DFT results

intermetallic WRh5 (P-62m), W_Rh⁰ (next to 10 Rh and 2 W), 36-atom cell / rMS-RPBEl / D(E) averaged from about 0.4 eV below to about 0.4 eV above EF 0.955 states/eV per atom
intermetallic TiPd2 (I4/mmm), Cd_Pd, 1 in 18 / DFT (r2SCAN) / D(E) averaged from about 0.4 eV below to about 0.4 eV above EF 0.552 states/eV per atom